{"formula": "LiLa2AuO2Se2", "sg": "P-4m2", "case": "+2.4% biaxial strain in the (001) plane, other dimensions held", "xc": "DFT (r2SCAN)", "mean distance to the closest neighbouring atom [Å]": 2.554, "smallest first-neighbour distance of lithium [Å]": 2.691, "longest Li–neighbour distance in the first coordination sphere [Å]": 2.986}
{"formula": "Mn2GeS4", "sg": "I-42m, no. 121", "case": "lattice parameters set to Mn2GeSe4 values", "xc": "DFT-PBEsol", "mean distance to the closest neighbouring atom [Å]": 2.310, "⟨d_NN⟩ (S site, 3-fold coordination) [Å]": 2.352}
{"formula": "BaCsCO3F", "sg": "P-6m2, no. 187", "case": "lattice parameters set to CsSrCO3F values", "xc": "hybrid DFT (HSE06)", "mean distance to the closest neighbouring atom [Å]": 1.882, "⟨d_NN⟩ (Ba site, 8-fold coordination) [Å]": 2.654}
{"formula": "MgLaPt2P2", "sg": "P-3m1", "case": "on the lattice of MgLaNi2P2", "xc": "DFT-PBEsol", "mean distance to the closest neighbouring atom [Å]": 2.465, "⟨d_NN⟩ (Pt site, 7-fold coordination) [Å]": 2.543}
{"formula": "Nb5Ag", "sg": "Cmmm", "case": "+3% uniaxial strain along [100], other dimensions held", "xc": "DFT (r2SCAN)", "mean distance to the closest neighbouring atom [Å]": 2.788, "smallest first-neighbour distance of niobium [Å]": 2.759, "longest Nb–neighbour distance in the first coordination sphere [Å]": 3.384}
{"formula": "B2 VRu", "sg": "Pm-3m", "case": "-3% biaxial strain in the (111) plane, other dimensions held", "xc": "DFT (r2SCAN)", "mean distance to the closest neighbouring atom [Å]": 2.517, "smallest first-neighbour distance of vanadium [Å]": 2.517, "longest V–neighbour distance in the first coordination sphere [Å]": 2.586}
{"formula": "Cd2Cu2Ba2S5", "sg": "C2/m, no. 12", "case": "uniaxially strained by +2% along [001], zero transverse strain", "xc": "DFT (r2SCAN)", "mean distance to the closest neighbouring atom [Å]": 2.533, "smallest first-neighbour distance of copper [Å]": 2.288, "longest Cu–neighbour distance in the first coordination sphere [Å]": 2.306}
{"formula": "PdNiP", "sg": "P-62m", "case": "on the lattice of PdNiAs", "xc": "DFT (r2SCAN)", "mean distance to the closest neighbouring atom [Å]": 2.344, "⟨d_NN⟩ (P site, 9-fold coordination) [Å]": 2.521}
{"formula": "SnCaSe2", "sg": "R-3m, no. 166", "case": "lattice parameters set to SrSnSe2 values", "xc": "DFT (r2SCAN)", "mean distance to the closest neighbouring atom [Å]": 3.078, "⟨d_NN⟩ (Ca site, 6-fold coordination) [Å]": 3.064}
{"formula": "MoVS4", "sg": "Pm, no. 6", "case": "lattice parameters set to ZrMoS4 values", "xc": "r²SCAN+D3(BJ)", "mean distance to the closest neighbouring atom [Å]": 2.414, "⟨d_NN⟩ (V site, 6-fold coordination) [Å]": 2.407}
{"formula": "PbTiO3", "sg": "Pm-3m", "case": "on the lattice of PbWO3", "xc": "DFT (r2SCAN)", "mean distance to the closest neighbouring atom [Å]": 2.166, "⟨d_NN⟩ (Ti site, 6-fold coordination) [Å]": 2.001}
{"formula": "ordered MnS0.25Se0.25Te0.5", "sg": "R3m, no. 160", "case": "lattice parameters set to Zn4SSeTe2 values", "xc": "DFT-PBEsol", "mean distance to the closest neighbouring atom [Å]": 2.465, "⟨d_NN⟩ (Mn site, 4-fold coordination) [Å]": 2.521}